First-principles data

formula, system, method, remark, result
Si4O5N2 glass, "reaction Si-N + HBr → Si-Br + H-N of one molecule with one Si-N bond, one reaction site chosen for its low-lying saddle point, scissile bond 1.75 Å, target Si with a first shell of 2 O and 2 N, leaving N shared by 3 Si at 115° and 129° to the scissile bond", transition-state theory on r2SCAN+rVV10, not checked against measurements; a learned potential made the glass; may be several orders of magnitude too high; the attacked bond doesn't fully break; no tunnelling or back reaction, "log10 rate coefficient (s⁻¹, molecule already at the bond, 25 °C) 7.1; log₁₀ k_eff (effective rate per bond in s⁻¹, equilibrium with 1 bar gas, 25 °C) 6.5"
F migration at Mo(111) (toward the bulk), "most weakly bound atom of a 9.7 atoms/nm² F adlayer (5 per cell), the rest remaining adsorbed, from its most stable subsurface site within 2.15 Å of the surface to its most stable site at a depth of 2.15–4.3 Å", BEEF-vdW + harmonic transition-state theory on rescaled rev-vdW-DF2 geometries and vibrations, "not checked against measurements; metastable, as a structure with another adatom moved lies lower", "log₁₀ k (T = 200 °C, k in s⁻¹) 9.2; log₁₀ k (T = 300 °C, k in s⁻¹) 9.8; log₁₀ k (T = 400 °C, k in s⁻¹) 10.3"
outward diffusion of F at the Al-terminated NiAl(100) surface, "the most weakly bound atom of an adsorbed layer of 4.5 F atoms/nm² (3 per cell), with the others left on the surface, from its most stable site up to 2.15 Å deep to that on the surface", rev-vdW-DF2 + harmonic transition-state theory, "not checked against measurements; metastable, as a structure with another adatom moved lies lower; a lower minimum on the inner side makes the barrier from there higher; the saddle leads to a state with another adatom moved", "log₁₀ k (T = 200 °C, k in s⁻¹) 5.9; log₁₀ k (T = 300 °C, k in s⁻¹) 7.2; log₁₀ k (T = 400 °C, k in s⁻¹) 8.1"
outward migration of phosphorus at the Si/Ti-terminated (0001) surface of Ti5Si3, "2.1 × 10¹⁴ P atoms/cm², migration from the most favorable site 2.15–4.3 Å deep to the most favorable one no deeper than 2.15 Å", rev-vdW-DF2 + harmonic transition-state theory, not checked against measurements, "log₁₀ k (T = 200 °C, k in s⁻¹) -23.6; log₁₀ k (T = 300 °C, k in s⁻¹) -17.2; log₁₀ k (T = 400 °C, k in s⁻¹) -12.7"